LDA gives GaMg3 [Pm-3m, #221] a lowest Γ-point phonon frequency excluding acoustic modes (imaginary reported as negative) of 135.3 cm⁻¹.

PBEsol predicts that CuAu3 [I4/mmm, #139] ((100)-plane biaxial strain: +1.2%) has a lowest Γ-point phonon frequency excluding acoustic modes (imaginary reported as negative) of 79.20 cm⁻¹.

DD-RSH-CAM gives AlIn2ScN4 [Cmmm, #65] (-2% [001] uniaxial strain) a calculated lowest direct bandgap of 2.283 eV.

MACE-MPA-0 (machine-learned potential) gives BiCu2LaO2Se2 [P4mm, #99] ((100)-plane biaxial strain: +0.5%) an energy relative to the unstrained structure of 0.346 meV/atom and an average in-plane stress (tensile positive) of 0.609 GPa.

PBEsol predicts that In2Au2Lu [I4/mmm, #139] (in the LaAu2In2 lattice) has a ρ0 × λ (∥ c) of 13.43 10⁻¹⁶ Ω m².

PBEsol gives Cd6TeSe5 [P31m, #157] an effective mass of electrons of 0.05 m_e.

HSE06 predicts that Sn3Ni2 [P-3m1, #164] (in the Ni2In3 lattice) has a calculated energy band gap of 0.00 eV.

PBEsol gives Cu2Pd [I4/mmm, #139] a volume per atom of 12.4 Å³/atom.